The etch step (*Ge)(*GeH)GeF2 + HCl(g) → (*GeH)GeClF2 + *GeH (HCl breaking the Ge-Ge back bond; once the site has reacted with 1 HF) on slab of Ge(110) whose top-layer atoms are each capped with one H (1.36 nm² cell) was studied in HSE06-D3(BJ)//r2SCAN+rVV10 with a ωB97M-V cluster correction (remark: not checked against measurements), where its adsorption energy before reaction (negative if bound) equals -0.21 eV and its reaction energy (from the separated reactants to the product) equals -0.70 eV.